First-principles data

At the DFT (r2SCAN) level, an O atom (bonded to 2 Ga; 3.76 Å from the defect) at interstitial H (charge +1; as a hydroxyl; nearest metals In at 2.6 Å, In at 2.7 Å, Zn at 2.8 Å, Zn at 3.0 Å and In at 3.1 Å) in reduced-density amorphous InGaZnO4 (ρ = 5.53 g cm⁻³) (remark: such values missed their lab check; a learned potential made the glass) shows a ¹⁷O quadrupole coupling constant (C_Q) of 4.88 MHz and an EFG tensor asymmetry of 0.88.